{"formula": "reaction Mo((CH3)3CN)2Cl2(g) + 1/2 CH3OH(g) → Mo(s) + 2 CH3C(CH3)NH(g) + C2H4(g) + 1/2 CO(g) + 2 HCl(g)", "xc": "RPBE//rev-vdW-DF2", "remark": "this method missed its lab check, putting depositions too far uphill", "electronic reaction energy [eV]": 3.26, "reaction free energy with each gas at 1 bar (200 °C) [eV]": -0.10, "reaction free energy with each gas at 1 bar (300 °C) [eV]": -0.72, "reaction free energy with each gas at 1 bar (400 °C) [eV]": -1.33}
{"formula": "reaction Ru(tmm)(CO)3(g) + 7 N2O(g) → Ru(s) + 3 CO2(g) + 4 CO(g) + 3 H2(g) + 7 N2(g)", "case": "tmm: trimethylenemethane", "xc": "RPBE//rev-vdW-DF2", "remark": "this method missed its lab check, putting depositions too far uphill", "electronic reaction energy [eV]": -13.16, "reaction free energy with each gas at 1 bar (200 °C) [eV]": -20.28, "reaction free energy with each gas at 1 bar (300 °C) [eV]": -21.54, "reaction free energy with each gas at 1 bar (400 °C) [eV]": -22.82}